Calculated properties

Crystal; Case; Theory; Remark; Zr 3d BE shift vs. pristine crystal [eV]
m-zirconia; C in an interstitial position, charge +4, atom: Zr with 7 O at 2.00 to 2.54 Å and 1 C at 2.76 Å, 2.8 Å from the defect; HSE06 ΔSCF on r2SCAN geometries; such values missed their lab check, which had only other elements; 1.05